First-principles data

Within HSE06 on r2SCAN geometries, an O atom (bonded to 3 Ga; 3.24 Å from the defect) at an O vacancy with one H 2.1 Å away (charge -1; as H on metal; the missing O was bonded to 3 Ga; the metals nearest to the vacant site are Ga at 1.5 Å, Ga at 1.6 Å, Ga at 2.1 Å, Ga at 3.2 Å and Zn at 3.3 Å) in amorphous gallium-zinc oxide (5:1 Ga:Zn) (remark: such values missed their lab check; a learned potential made the glass; metals trap two of the electrons) is found to have an oxygen-17 quadrupolar coupling C_Q of 5.58 MHz. Within r2SCAN+rVV10, the etch step Cl2(g) → Cl (on 1 Hf and 1 O) + Cl (on 1 Hf), with the surface's Hf-O parted (Cl2 breaking its Cl-Cl bond) on unmodified (-111) face of monoclinic-phase HfO2 (1.31 nm² cell) (remark: the saddle covers only a later part of the step) is found to have a Cl···Cl separation in the transition state, a bond that is broken of 2.74 Å and a lower bound on ν‡, the imaginary frequency at the saddle point of 85 1/cm. Within r2SCAN+rVV10, cleavage on the (0001) plane of WS2 (space group P63/mmc) (2H polytype, cut between atomic planes 3.12 Å apart, with S outermost on both sides) is found to have a tensile stress across the cleavage plane when rigidly opened by 0.15 Å of 0.96 GPa, a tensile stress across the cleavage plane when rigidly opened by 0.3 Å of 1.52 GPa, a tensile stress across the cleavage plane when rigidly opened by 0.45 Å of 1.75 GPa, a tensile stress across the cleavage plane when rigidly opened by 0.6 Å of 1.85 GPa, a tensile stress across the cleavage plane when rigidly opened by 0.8 Å of 1.79 GPa and a tensile stress across the cleavage plane when rigidly opened by 1.05 Å of 1.60 GPa. SiH3Cl* → SiH3* + Cl* on NiSi(111) (Ni/Si-terminated) with 0.6 nm⁻² of preadsorbed 1,4-diisopropyl-1,4-diazabutadiene (1.54 nm² cell, iPr-dad: 1,4-diisopropyl-1,4-diazabutadiene) was studied in RPBE//rev-vdW-DF2 (remark: an adsorbed state may be short-lived; the saddle is mainly another motion than the bond's breaking; further bonds break past the saddle), where its activation energy from the adsorbed reactant equals 0.26 eV. Within r2SCAN+rVV10, a gain peak (mostly the antisymmetric C-H stretch of CH3 bonded to C) in the infrared difference spectrum (after less before, reacting groups only, field normal to the surface, 20 cm-1 line width) of the step O-H* + Si(OEt)4 → O-Si(OEt)3* + EtOH on amorphous InGaZnO4 slab bearing 6.9 OH per square nanometer of surface (1.2 nm² cell) (remark: not checked against measurements; one small patch, and a learned potential made the glass; the product may have lower forms) is found to have a gain in integrated IR intensity per cell, taken as that of one line of matching height of 35 km/mol. Re at the Al position in wurtzite AlN (space group P63mc) (net spin 0 μB at charge +4 and 1 μB at charge +3) was studied in HSE06 hybrid DFT (remark: an unsure charge correction), where its ΔQ (+4/+3) equals 1.22 amu^½ Å and its maximum displacement of any atom between the q = +4 and q = +3 geometries equals 0.07 Å. Within r2SCAN meta-GGA, an O atom (bonded to 1 Ga and 3 Zn; 3.46 Å from the defect) at interstitial H (charge -1; as H on metal; nearest metals Zn at 1.7 Å, Ga at 1.8 Å, Zn at 2.6 Å, Ga at 2.7 Å and Zn at 2.7 Å) in amorphous gallium-zinc oxide (1:1 Ga:Zn) (remark: such values missed their lab check; a learned potential made the glass; usually not the lowest form at this charge; the sign means little, as η is near 1) is found to have an oxygen-17 quadrupolar coupling C_Q of -2.84 MHz and a η_Q of 0.93. Within r2SCAN meta-GGA, cubic AlMo3 (space group Pm-3n) (Cr3Si-type structure, in tension along [100], other stresses relaxed) (remark: past the first instability in r2SCAN) is found to have a [010] lateral strain at a longitudinal tensile strain of 20% of -3.2 %, a [010] lateral strain at a longitudinal tensile strain of 22.5% of -3.6 %, a [010] lateral strain at a longitudinal tensile strain of 25% of -3.9 %, a [010] lateral strain at a longitudinal tensile strain of 27.5% of -4.1 %, a [010] lateral strain at a longitudinal tensile strain of 30% of -4.4 % and a [010] lateral strain at a longitudinal tensile strain of 32.5% of -4.7 %. the aqueous cleavage of the Al-Sb bond of Al(OH)2(H2O)-SbH2 (a cluster model of AlSb) by HCl (3 further explicit waters, etchant at 1 mol/L, its parts already together, a path on which the metal first binds the new group) was studied in r2SCAN-D4/SMD//B3LYP-D4 (remark: this method missed its lab check; includes the metal's uptake of water; the metal may hold too few waters), where its relative Gibbs energy of the pre-reactive complex (25 °C, separated reactants as zero) equals -29.0 kJ/mol, its Gibbs free energy change ΔG on going from the separated reactants to the second TS (Al–Sb scission) at 25 °C equals 7.9 kJ/mol, its Gibbs energy of the second intermediate relative to the separated reactants (with the bond broken and a new group other than water on the metal, 25 °C) equals -25.5 kJ/mol and its free energy of the third activated complex (H transfer) relative to the sum of the individual reactant free energies at 25 °C equals -25.3 kJ/mol. Within PBEsol ΔSCF on HSE06 geometries, an In atom (bonded to 5 O at 2.06 to 2.31 Å; 2.4 Å from the defect's centre; 4.5 Å into the amorphous InGaZnO4 from the interface) at C on O's site with added H (charge +7; 4.5 Å into the amorphous InGaZnO4 from the interface) in a stack of a-SiO2/a-InGaZnO4 stack (remark: atoms' shifts narrowly missed their lab check; one small model of the interface; includes a wider rearrangement of the stack; an unsure alignment; atoms move off their sites) is found to have a ΔE_B(In 3d) referenced to the average line position inside the a-InGaZnO4 layer without the defect of 0.84 eV, an initial-state contribution to the In 3d core-level shift relative to the mean line position inside defect-free amorphous InGaZnO4 of 1.03 eV and an In 3d CLS, screening part (ref. mean line inside defect-free a-InGaZnO4) of -0.19 eV. Se at the O position in corundum (Al2O3) (charge +1, spin 1/2, about C2 symmetry, nucleus: Al with 5 O at 1.76 to 2.12 Å and 1 Se at 2.33 Å, 2.33 Å from the atom with the most spin, mean of 2 alike) was studied in HSE06 hybrid DFT (remark: this charge is never the stable one; the isotropic part lacks core polarization), where its ²⁷Al Fermi contact coupling A_iso equals 9.63 MHz and its ²⁷Al anisotropic hyperfine constant b (A∥ = a + 2b) equals 3.48 MHz. Li at the Mo position in hexagonal MoP (space group P-6m2) (rich limits set by the pure elements or spontaneous vacancies, ignoring other compounds) was studied in optB86b-vdW on r2SCAN geometries (remark: not checked against measurements), where its Li impurity formation energy in the Mo-rich limit, referenced to bulk Li equals 1.06 eV and its Li impurity formation energy in the P-rich limit, referenced to bulk Li equals -0.31 eV. Within r2SCAN meta-GGA, an Y–H defect pair (Y_Zr–H_i) in ordered Hf0.5Zr0.5O2 (space group Pc) (polar orthorhombic phase, Hf and Zr in alternate (001) planes, charge -2, atom: Hf with 1 H at 2.01 Å and 7 O at 2.02 to 2.26 Å, 2.0 Å from the defect) is found to have a ground-state q_Bader(Hf) of 2.59 e and a defect-induced change in the Bader charge on hafnium of -0.07 e. Within r2SCAN+rVV10, Gd-doped polar orthorhombic HfO2 (Pca2₁) with Gd on 12.5% of cation sites and charge-compensating vacancies on 3.12% of O sites (clamped to the polar phase's (001) plane at 0% biaxial strain, in its own lowest orientation, one quasi-random Hf28Gd4O62 cell) (remark: not checked against measurements) is found to have a minimum pseudocubic lattice parameter of 5.065 Å, an intermediate pseudocubic lattice parameter of 5.120 Å and a longest pseudocubic lattice parameter of 5.256 Å. Ca diffusing by the vacancy mechanism in cubic AlRh (space group Pm-3m) (on Rh's site, paired with a vacancy of Rh, rich limits set by the pure elements or spontaneous vacancies, ignoring other compounds) was studied in r2SCAN meta-GGA (remark: this method missed its lab check; may not be converged with the cell's size; an upper bound; diffusion in real samples may be far faster), where its activation energy for diffusion including vacancy formation in the rhodium-rich limit equals 5.16 eV and its activation energy for diffusion including vacancy formation in the aluminum-rich limit equals 3.37 eV. the reactant complex of the gas-phase protolysis SnCl2 + (CH3)3CNH2 → Sn((CH3)3CNH)Cl + HCl (singlet) was studied in ωB97X-D3(BJ), where its entropy change from the isolated reactants at 298 K and 1 bar equals -164.5 J/(mol K) and its sum of Hirshfeld atomic charges Σq over the fragment from reactant 1 equals -0.30 e.